Computed values

- NiCoZrHf in #38, +1% (001) biaxial strain: DFT (r2SCAN) density of states N(E) averaged over approximately E_F ± 0.2 eV 0.792 states/eV per atom, average v_F 3.039 10⁵ m/s, energy relative to the unstrained structure 1.201 meV atom⁻¹, average in-plane stress (tensile positive) 1.139 GPa
- NiZr2Si in #11: DFT-PBEsol (remark: without LO-TO splitting) highest Γ-point phonon frequency 358 1/cm
- ordered BaTeSe0.5S0.5 in #1: GW (G0W0@r2SCAN) theoretical band gap 1.84 eV
- Zn4BeS3Te2 in #160, (10-10)-plane biaxial strain: +2%, cell clamped out of plane: PET-OMat-S (machine-learned potential) (remark: without LO-TO splitting) highest Γ-point phonon frequency 468 1/cm
- AlPdSb in #216: DFT-PBEsol lowest optical phonon frequency at Γ (imaginary shown as negative) 166.7 1/cm
- NbV2 in I41/amd: r2SCAN+SOC volume per atom 15.1 Å³/atom
- B19 PdTi in #51, +1.2% (100) biaxial strain: BEEF-vdW lowest optical phonon frequency at Γ (imaginary shown as negative) 68.00 1/cm
- CdCoS2 in P-4m2: r2SCAN+rVV10 (remark: not the ground state) electron effective mass m* 0.95 m₀
- Cu2GaBTe2Se2 in C2: DFT-PBEsol (remark: doubtful) ε_∞ (isotropic average) 12.36, n_∞ (orientational average) 3.516
- α-silver gallate: DFT (LDA) theoretical direct gap E_g,dir 2.031 eV; vs experimental value: AgGaO2 (β, cristobalite structure, Pna21): band gap = 2.18 eV
- CuIrMo6 in #123: DFT-PBEsol (remark: without LO-TO splitting) highest Γ-point phonon frequency 254 1/cm
- In5NP4 in #160, uniaxial strain ε = -1.5% along [0001]: DFT-PBEsol volume per atom 23.2 Å³/atom
- MoNbTiSi in #99: hybrid DFT (HSE06) volume per atom 15.5 Å³/atom
- Be3CdS3Se in #25: HLE17 harmonic average of the effective mass of holes over crystal directions 0.670 m₀
- LuSc3O6 in R-3: DFT-PBEsol bulk modulus 147 GPa
- MgBaTe2 in #63: DFT (r2SCAN) enthalpy of formation -1.54 eV atom⁻¹